Calculated properties

Dy<sub>2</sub>O<sub>7</sub>Si<sub>2</sub> (C2/m) by r²SCAN (remark: doubtful) → m<sub>h</sub>* (harmonic average over directions) 8.405 m₀
GeO<sub>2</sub> (C2/m), uniaxial ε_[001] = +1%, ε<sub>⊥</sub> = 0 by r²SCAN (remark: doubtful) → m<sub>h</sub>* (harmonic average over directions) 3.797 m₀
In<sub>2</sub>MgN<sub>4</sub>Zr (Pmm2) by vdW-DF3-opt1 (remark: doubtful: the gap is so narrow that the bands may be inverted) → m<sub>h</sub>* (harmonic average over directions) 0.733 m₀
rhombohedral CuO<sub>2</sub>Sc, +4.5% (0001) biaxial strain, out-of-plane dimension fixed by GGA-PBEsol (remark: doubtful) → m<sub>h</sub>* (harmonic average over directions) 1.029 m₀
ordered LiSn<sub>0.5</sub>Ge<sub>0.5</sub>S<sub>2</sub> (Cm), -1.5% (100) biaxial strain, out-of-plane dimension fixed by r²SCAN (remark: doubtful) → m<sub>h</sub>* (harmonic average over directions) 0.653 m₀
F<sub>2</sub>I<sub>4</sub>PbTl<sub>2</sub> (I4/mmm) by mBJ (remark: doubtful) → m<sub>h</sub>* (harmonic average over directions) 1.121 m₀
Mo3SSe5 (Cm), +1.5% biaxial strain in the (001) plane, other dimensions held by rev-vdW-DF2 → m<sub>h</sub>* (harmonic average over directions) 0.960 m₀, E<sub>strain</sub> 3.119 meV/atom, average in-plane stress (σ<sub>xx</sub> + σ<sub>yy</sub>)/2 (tensile > 0) 1.768 GPa
Cl<sub>2</sub>IInLi<sub>2</sub> (I-42m) by r²SCAN → m<sub>h</sub>* (harmonic average over directions) 1.285 m₀